{"compound": "low-density amorphous InGaZnO4 (5.53 g/cm³)", "system": "Ga atom (bonded to 4 O; 2.37 Å from the defect) at interstitial H (charge +1; as a hydroxyl; nearest metals Ga at 2.4 Å, Ga at 2.6 Å, Zn at 2.6 Å, Zn at 2.9 Å and Ga at 3.0 Å)", "method": "r²SCAN", "remark": "such values missed their lab check; a learned potential made the glass", "⁷¹Ga quadrupole coupling C_Q (eQV_zz/h) [MHz]": -18.6, "electric-field-gradient (EFG) asymmetry η": 0.69}